We ran HSE06 on r2SCAN+rVV10 geometries on Co-doped tetragonal (P42/nmc) Hf0.5Zr0.5O2 with Co on 3.12% of cation sites and compensating vacancies on 1.56% of O sites (stress-free, one quasi-random Zr16Hf15CoO63 cell) (remark: not checked against measurements) and found that its calculated band gap (counting any defect levels) is 4.6 eV. When polar orthorhombic (Pca21) ZrO2 with Mg on 3.12% of the cation sites and compensating vacancies on 1.56% of the O sites ((111) film at -3% biaxial strain, one quasi-random Zr31MgO63 cell) is calculated with LDA (remark: not checked against measurements), the calculated band gap (counting any defect levels) is 3.6 eV. When Gd-doped tetragonal (P42/nmc) Hf0.5Zr0.5O2 with Gd on 6.25% of cation sites and compensating vacancies on 1.56% of O sites (clamped to the polar phase's (111) plane at -3% biaxial strain, in its own lowest orientation, one quasi-random Hf15Zr15Gd2O63 cell) is calculated with PBEsol (remark: not checked against measurements; the tetragonal cell is distorted, and is tetragonal only on average; 4f levels left out), the calculated band gap (counting any defect levels) is 4.1 eV. When polar orthorhombic (Pca21) HfO2 with Er on 6.25% of the cation sites and compensating vacancies on 1.56% of the O sites ((001) film at 0% biaxial strain, one quasi-random Hf30Er2O63 cell) is calculated with r2SCAN (remark: not checked against measurements; 4f levels left out), the calculated band gap (counting any defect levels) is 3.9 eV. We ran HSE06 on wz-ZnO with Al and compensating vacancies on 8.33% and 4.17% of the cation lattice sites, respectively (stress-free, one quasi-random Zn42Al4O48 cell) (remark: this method missed its lab check) and found that its calculated band gap (counting any defect levels) is 2.4 eV. We ran HSE06 on r2SCAN+rVV10 geometries on Mg-Hf co-doped h-BN-like AlN (12.5% Mg, 12.5% Hf of cation sites), constrained to be planar (stress-free, one quasi-random Al36Mg6Hf6N48 cell) (remark: this method missed its lab check) and found that its calculated band gap (counting any defect levels) is 3.0 eV. When polar orthorhombic (Pca21) Hf0.25Zr0.75O2 with Sr on 3.12% of the cation sites and compensating vacancies on 1.56% of the O sites (stress-free, one quasi-random Zr24Hf7SrO63 cell) is calculated with r2SCAN+rVV10 (remark: not checked against measurements), the calculated band gap (counting any defect levels) is 4.0 eV. When undoped tetragonal HfO2 (P42/nmc) with charge-uncompensated vacancies on 6.25% of O sites (stress-free, Hf32O60 cell) is calculated with HSE06 (remark: not checked against measurements; the tetragonal cell is distorted, and is tetragonal only on average), the calculated band gap (counting any defect levels) is 1.4 eV. When ferroelectric orthorhombic (Pca2_1) Hf0.75Zr0.25O2 with 1.56% uncompensated oxygen vacancies (per O site) (stress-free, one quasi-random Hf24Zr8O63 cell, lowest unconstrained path found for polarization reversal in 32 formula units) is calculated with HSE06 on r2SCAN+rVV10 geometries, the calculated band gap (at the transition state) is 2.6 eV. When wurtzite-structure Al0.67Sc0.33N with 8.33% of its cation sites occupied by Ga (stress-free, one quasi-random Al28Sc16Ga4N48 cell) is calculated with HSE06 on r2SCAN+rVV10 geometries (remark: this method missed its lab check), the calculated band gap (counting any defect levels) is 4.6 eV. When undoped tetragonal HfO2 (P42/nmc) with charge-uncompensated vacancies on 3.12% of O sites (stress-free, Hf32O62 cell) is calculated with HSE06 on r2SCAN+rVV10 geometries (remark: not checked against measurements), the calculated band gap (counting any defect levels) is 2.2 eV. When TiO2:Mg (rutile, 1 Mg_Ti + 1 V_O in 8 f.u.) (lowest arrangement found, (101) film clamped to the lattice of SnO2, space group P1) is calculated with DD-PBE0 on r2SCAN+rVV10 geometries (remark: not checked against measurements; for one orientation of the dopants), the calculated band gap is 3.8 eV. We ran HSE06 on r2SCAN+rVV10 geometries on Pbcn-HfO2 containing 6.25 at.% Sc (cation basis) and 3.12 at.% F (anion basis) (stress-free, one quasi-random Hf30Sc2O62F2 cell) (remark: not checked against measurements) and found that its calculated band gap (counting any defect levels) is 6.5 eV. We ran HSE06 on AlN (wurtzite), O content 6.25% of anion sites, compensating cation vacancies 2.08% of cation sites (stress-free, Al47N45O3 cell) (remark: this method missed its lab check) and found that its calculated band gap (counting any defect levels) is 4.6 eV. When ZB Al0.67Sc0.33N containing 12.5% yttrium (cation basis) (stress-free, one quasi-random Al26Sc16Y6N48 cell) is calculated with PBEsol (remark: the same calculation in HSE06 missed its lab check), the calculated band gap (counting any defect levels) is 2.4 eV. When antipolar o-Hf0.5Zr0.5O2 (Pbca) (clamped to the polar phase's (111) plane at -3% biaxial strain, in its own lowest orientation, one quasi-random Hf16Zr16O64 cell) is calculated with r2SCAN (remark: not checked against measurements), the calculated band gap is 4.5 eV.